DFT results

[HSE06] Pb4SnSSe4(100) surface (I4/m), 9.5 Å film: surface energy σ = 0.2 J/m²
[r2SCAN] Fe2Pt2Ni3 (I4/mmm), (101) surface, 7.8 Å film (remark: doubtful: it includes the strain energy of another functional's geometry): surface energy σ = 2.2 J/m²
[r2SCAN] LaYFe2CGe2(010) surface (Cm), 8.0 Å film (remark: doubtful): DOS near E_F (about ±0.2 eV) = 0.461 states/eV per atom, degree of spin polarisation around E_F = 2.77 %, largest local spin magnetic moment μ_spin = 2.143 μB
[LAK] L10 PdHg, Au incorporated on the Pd sublattice (Au_Pd), 5% Au: DOS near E_F (about ±0.4 eV) = 0.286 states/eV per atom
[PBEsol] PtCu2(001) surface (I41/amd), 11.1 Å film: DOS near E_F (about ±0.2 eV) = 0.480 states/eV per atom
[optB88-vdW] MgHfBi (P4/nmm), (100) surface, 10.8 Å film: work function Φ = 4.1 eV
[HSE06] La3Cu4Al4 (I-42m), Co substituting for Cu, 1 in 12: substitutional energy = 1.0 eV
[vdW-DF-C09] Au2Ag7Ga2(010) surface (C2/m), 8.0 Å film (remark: doubtful): DOS near E_F (about ±0.2 eV) = 0.346 states/eV per atom
[r2SCAN] PbAl2ZrO6 (P-3m1), (10-10) surface, 9.0 Å film: ionization energy = 5.2 eV
[HSE06] Tl2MnBr4Cl2 (I4/mmm): computed E_gap = 0.7 eV
[HSE06] β-MgMoO4, Cu incorporated on the Mo sublattice (Cu_Mo) (site 1 of 2), 1 in 4: computed highest occupied to lowest unoccupied eigenvalue gap = 1.629 eV, total magnetic moment per cell = 3 μB, largest local spin magnetic moment μ_spin = 0.932 μB
[r2SCAN+SOC] TaNb3C2N2 (P-6m2), neutral Nb-site vacancy (V_Nb) (next to 3 C and 3 N), 32-atom cell: DOS near E_F (about ±0.4 eV) = 0.311 states/eV per atom
[PBEsol] CaMoO4 (C2/m): a-axis length = 10.96 Å, b lattice parameter = 10.04 Å, c = 7.442 Å, angle between the a and c axes of the conventional cell = 103.6 deg
[r2SCAN+SOC] BaPd2Au(11-20) surface (R-3m), 9.2 Å film: DOS near E_F (about ±0.2 eV) = 0.359 states/eV per atom
[PBEsol] Zr2PtPdGa2 (P-6m2), neutral Pt on the Zr site (Pt_Zr), 36-atom cell, from the pure elements (remark: doubtful): E_form = 1.1 eV
[HSE06] Mg2SnSiP4(100) surface (I-4), 5.8 Å film: E_vac − E_CBM = 3.7 eV